* m-hafnia, Ni<sub>Hf</sub>, total spin moment of 2 μB in the 0 charge state and 1 μB in the -1 charge state: HISS (remark: the spin is unsure; a lower electronic state was found; the host also self-traps holes; such values missed their lab check) vertical emission energy if radiative (hole capture at charge -1) 0.14 eV, vertical photoionization energy (hole release from charge 0) 3.05 eV